RuCu (Pm-3m) (on the lattice of RuAl) was studied in DFT (LDA), where its average distance from each atom to its closest neighbor equals 2.562 Å and its avg. NN distance at the Cu site (8 neighbors) equals 2.562 Å. VPtTe₄ (P2/m) (-3% biaxial strain in (001), no Poisson relaxation) was studied in PBE+D3(BJ), where its average distance from each atom to its closest neighbor equals 2.665 Å, its minimum first-shell coordination distance d_min of Te equals 2.656 Å and its maximum first-shell bond length around tellurium equals 2.726 Å. Within DFT-PBEsol, K₃Ca₂SbO₆ (Fddd) (shear strain of +2.25% between the [001] and [010] directions) is found to have an average distance from each atom to its closest neighbor of 2.240 Å, a minimum first-shell coordination distance d_min of K of 2.590 Å and a maximum first-shell bond length around potassium of 2.851 Å. Within DFT-r2SCAN, YLuAl2O6 (P-3m1) (+2% biaxial strain in the (10-10) plane, other dimensions held) is found to have an average distance from each atom to its closest neighbor of 1.950 Å, a minimum first-shell coordination distance d_min of Lu of 2.245 Å and a maximum first-shell bond length around lutetium of 2.258 Å. Ti4CoAl7 (Imm2) (-4.5% biaxial strain in the (001) plane, other dimensions held) was studied in DFT-PBE, where its average distance from each atom to its closest neighbor equals 2.637 Å, its minimum first-shell coordination distance d_min of Ti equals 2.633 Å and its maximum first-shell bond length around titanium equals 2.956 Å. V₂H (C222) (-2.4% biaxial strain in (100), no Poisson relaxation) was studied in DFT-r2SCAN, where its average distance from each atom to its closest neighbor equals 1.742 Å, its minimum first-shell coordination distance d_min of V equals 1.742 Å and its maximum first-shell bond length around vanadium equals 1.742 Å. RuIrSi₂ (P2₁) (in the RuNiSi₂ lattice) was studied in DFT-PBEsol, where its average distance from each atom to its closest neighbor equals 2.405 Å and its avg. NN distance at the Ir site (13 neighbors) equals 2.621 Å. Within DFT-PBEsol, NbMoSi₄ (Cmmm) (in the CoMoSi₄ lattice) is found to have an average distance from each atom to its closest neighbor of 2.538 Å and an avg. NN distance at the Nb site (10 neighbors) of 2.566 Å. CdZnO₂ (P3m1) (+1.5% biaxial strain in (0001), no Poisson relaxation) was studied in DFT-PBEsol, where its average distance from each atom to its closest neighbor equals 2.049 Å, its minimum first-shell coordination distance d_min of Zn equals 1.955 Å and its maximum first-shell bond length around zinc equals 2.060 Å. Within DFT-PBEsol, ZrTi₃Si₃Ge (Pm) (+1.6% biaxial strain in (001), no Poisson relaxation) is found to have an average distance from each atom to its closest neighbor of 2.552 Å, a minimum first-shell coordination distance d_min of Zr of 2.653 Å and a maximum first-shell bond length around zirconium of 2.940 Å. Within DFT-r2SCAN, Pb₂CrMoO₈ (I4̄m2) (in the Ca₂CrMoO₈ lattice) (remark: doubtful) is found to have an average distance from each atom to its closest neighbor of 1.816 Å and an avg. NN distance at the Pb site (8 neighbors) of 2.471 Å. A sheet of HfTaS₂Te₂ (isotropic in-plane strain of -0.5%) was studied in DFT-r2SCAN, where its average distance from each atom to its closest neighbor equals 2.597 Å, its vertical distance between the top and bottom atoms equals 3.794 Å, its minimum first-shell coordination distance d_min of Te equals 2.814 Å and its maximum first-shell bond length around tellurium equals 2.862 Å. GeSi₃ (Pmn2₁) (+1.5% biaxial strain in (001), no Poisson relaxation) was studied in DFT-PBEsol, where its average distance from each atom to its closest neighbor equals 2.384 Å, its minimum first-shell coordination distance d_min of Ge equals 2.414 Å and its maximum first-shell bond length around germanium equals 2.427 Å. SnGe₂Si₃N₈ (Pm) (+2% strain along the [001] axis, no transverse cell relaxation) was studied in DFT-PBE, where its average distance from each atom to its closest neighbor equals 1.797 Å, its minimum first-shell coordination distance d_min of Ge equals 1.834 Å and its maximum first-shell bond length around germanium equals 1.894 Å. InGaSeTe (P3m1) (+1.8% shear strain between [11-20] and [1-100]) was studied in PBE+D3(BJ), where its average distance from each atom to its closest neighbor equals 2.633 Å, its minimum first-shell coordination distance d_min of Ga equals 2.455 Å and its maximum first-shell bond length around gallium equals 2.682 Å. Within DFT-PBEsol, Cr₂MoO₉ (P3̄m1) (in the Re₂MoO₉ lattice) (remark: doubtful) is found to have an average distance from each atom to its closest neighbor of 1.868 Å and an avg. NN distance at the Cr site (6 neighbors) of 1.862 Å. Within DFT-PBEsol, NbAlCoNi (Pmmm) (in the NbRuCoNi lattice) is found to have an average distance from each atom to its closest neighbor of 2.605 Å and an avg. NN distance at the Al site (12 neighbors) of 2.613 Å. Within DFT-PBEsol, LiTiWO₅ (Amm2) (+1.5% strain along the [001] axis, no transverse cell relaxation) is found to have an average distance from each atom to its closest neighbor of 1.882 Å, a minimum first-shell coordination distance d_min of O of 1.809 Å and a maximum first-shell bond length around oxygen of 2.125 Å. Within DFT-PBE, Pt₄Bi₇Sb (R3) (shear strain of +3.6% between the [11̄00] and [112̄0] directions) is found to have an average distance from each atom to its closest neighbor of 2.779 Å, a minimum first-shell coordination distance d_min of Pt of 2.710 Å and a maximum first-shell bond length around platinum of 2.897 Å. Within rVV10, MnCl2 (C2/m) (-3.6% biaxial strain in the (001) plane, other dimensions held) is found to have an average distance from each atom to its closest neighbor of 2.513 Å, a minimum first-shell coordination distance d_min of Cl of 2.513 Å and a maximum first-shell bond length around chlorine of 2.520 Å. tetragonal PbTiO3 (P4mm) (-3.6% biaxial strain in the (110) plane, other dimensions held) was studied in DFT-PBE, where its average distance from each atom to its closest neighbor equals 1.982 Å, its minimum first-shell coordination distance d_min of Ti equals 1.762 Å and its maximum first-shell bond length around titanium equals 1.762 Å. Sr2TlAsI2 (P-6m2) (+2.25% biaxial strain in the (0001) plane, other dimensions held) was studied in DFT-PBE, where its average distance from each atom to its closest neighbor equals 3.389 Å, its minimum first-shell coordination distance d_min of Sr equals 3.197 Å and its maximum first-shell bond length around strontium equals 3.615 Å. VH (Fm-3m) (on the lattice of NiH) was studied in DFT-PBE, where its average distance from each atom to its closest neighbor equals 1.861 Å and its avg. NN distance at the V site (6 neighbors) equals 1.861 Å. Within DFT-PBEsol, Ga₃AlAs₄ (Amm2) (shear strain of +4.5% between the [100] and [010] directions) is found to have an average distance from each atom to its closest neighbor of 2.462 Å, a minimum first-shell coordination distance d_min of As of 2.458 Å and a maximum first-shell bond length around arsenic of 2.466 Å.